formula, case, theory, remark, segregation energy from a substitutional site in bulk Mo (negative if bound) [eV]
Cr-doped Σ11 (113)[1-10] symmetric tilt grain boundary in bcc Mo, "substituting for Mo 2.3 Å from the boundary plane, one solute atom per 0.99 nm²", r2SCAN meta-GGA, this method missed its lab check, -0.19